DFT results

Formula, System, Theory, Remark, Result
CInTi2 MAX phase, -, PBEsol + Boltzmann transport, the same calculation in r2SCAN missed its lab check, "a-axis electron mean free path at 295 K, ρλ/ρph 17.5 nm; electron mean free path λ along c at 295 K, from the ρλ product and the phonon-limited resistivity 18.9 nm; λe along a (current-weighted, T = 295 K) 19.2 nm; current-weighted electron MFP along c at 295 K 19.0 nm"
amorphous In-Ga mixed oxide with a molar In-to-Ga ratio of 3:1, "O atom (bonded to 3 In and 1 Ga; 2.91 Å from the defect) (the lower in coupling of 2 such) at an O vacancy holding one H (charge +1; as H on metal; the missing O was bonded to 3 In and 1 Ga; nearest metals In at 2.0 Å, In at 2.2 Å, In at 2.3 Å, Ga at 2.9 Å and In at 3.7 Å)", LAK on r²SCAN geometries, such values missed their lab check; a learned potential made the glass, ¹⁷O C_Q 2.45 MHz
acac(ads) + HCOOH(ads) → Hacac(ads) + HCOO(ads) on Mo(321), "Hacac: acetylacetone (enol), acac: acetylacetonate", RPBE//rev-vdW-DF2, "the barrier may be too low, as DFT didn't follow the whole path", "ETS − EIS, with the reactants adsorbed separately as the initial state 1.74 eV"
gas-phase dissociative ionization e⁻ + CH2NHMe → CH2=NH⁺ + CH3 + 2 e⁻, parent molecule: methylaminomethyl radical, ωB97M-V//ωB97X-D3(BJ), not checked against measurements, thermochemical reaction threshold ΔE(0 K) 10.70 eV